Calculated properties

## tetragonal Ga$_2$Co$_2$YB (space group P4/mmm)
r²SCAN results
states at the Fermi level per eV per atom of its element (Y 4d): 0.56
states at the Fermi level per eV per atom of its element (Co 3d): 0.49
states at the Fermi level per eV per atom of its element (Ga 4s): 0.017
states at the Fermi level per eV per atom of its element (Ga 4p): 0.21
states at the Fermi level per eV per atom of its element (B 2p): 0.11

## trigonal PdFe$_2$Sr$_3$O$_9$ (space group P$\bar{3}$m1)
r2SCAN+U results
states at the Fermi level per eV per atom of its element (Sr 4d): 0.035
states at the Fermi level per eV per atom of its element (Fe 3d): 0.089
states at the Fermi level per eV per atom of its element (Pd 4d): 1.04
states at the Fermi level per eV per atom of its element (O 2p): 0.33

## tetragonal Zn$_4$Ni$_{15}$Sc (space group P4/mmm)
r²SCAN results
states at the Fermi level per eV per atom of its element (Sc 3d): 0.30
states at the Fermi level per eV per atom of its element (Ni 3d): 0.67
states at the Fermi level per eV per atom of its element (Zn 3d): 0.023

## orthorhombic InZn$_6$Ag (space group Pmm2)
r²SCAN results
states at the Fermi level per eV per atom of its element (Ag 4d): 0.045
states at the Fermi level per eV per atom of its element (Zn 3d): 0.006
states at the Fermi level per eV per atom of its element (In 5s): 0.089
states at the Fermi level per eV per atom of its element (In 5p): 0.30

## tetragonal CuPd$_3$La$_2$Ge$_4$ (space group P$\bar{4}$m2)
r²SCAN results
states at the Fermi level per eV per atom of its element (La 5d): 0.59
states at the Fermi level per eV per atom of its element (La 4f): 0.095
states at the Fermi level per eV per atom of its element (Pd 4d): 0.24
states at the Fermi level per eV per atom of its element (Cu 3d): 0.13
states at the Fermi level per eV per atom of its element (Ge 4s): 0.059
states at the Fermi level per eV per atom of its element (Ge 4p): 0.41

## orthorhombic Sn$_4$Mg$_4$Ba$_3$ (space group Immm)
r²SCAN results
states at the Fermi level per eV per atom of its element (Ba 5d): 0.17
states at the Fermi level per eV per atom of its element (Sn 5s): 0.010
states at the Fermi level per eV per atom of its element (Sn 5p): 0.12

## LaMg2Bi2 (space group Cmcm)
r2SCAN+rVV10 results
states at the Fermi level per eV per atom of its element (La 5d): 0.41
states at the Fermi level per eV per atom of its element (La 4f): 0.077
states at the Fermi level per eV per atom of its element (Bi 6s): 0.020
states at the Fermi level per eV per atom of its element (Bi 6p): 0.20

## trigonal PbCd$_2$As$_2$ (space group P$\bar{3}$m1)
r2SCAN+rVV10 results
states at the Fermi level per eV per atom of its element (Cd 4d): 0.00
states at the Fermi level per eV per atom of its element (Pb 6s): 0.005
states at the Fermi level per eV per atom of its element (Pb 6p): 0.002
states at the Fermi level per eV per atom of its element (As 4s): 0.001
states at the Fermi level per eV per atom of its element (As 4p): 0.014

## monoclinic CoCuOS (space group P2$_1$/m)
r²SCAN results
states at the Fermi level per eV per atom of its element (Cu 3d): 0.33
states at the Fermi level per eV per atom of its element (Co 3d): 0.39
states at the Fermi level per eV per atom of its element (O 2p): 0.33
states at the Fermi level per eV per atom of its element (S 3p): 0.11

## tetragonal AgZrMg$_2$ (space group P4/mmm)
r²SCAN results
states at the Fermi level per eV per atom of its element (Zr 4d): 1.14
states at the Fermi level per eV per atom of its element (Ag 4d): 0.027

## orthorhombic AgPd$_5$Sc$_6$ (space group Immm)
r²SCAN results
states at the Fermi level per eV per atom of its element (Sc 3d): 0.76
states at the Fermi level per eV per atom of its element (Pd 4d): 0.20
states at the Fermi level per eV per atom of its element (Ag 4d): 0.076

## tetragonal AuCu$_5$ (space group P4/mmm)
r²SCAN results
states at the Fermi level per eV per atom of its element (Cu 3d): 0.098
states at the Fermi level per eV per atom of its element (Au 5d): 0.082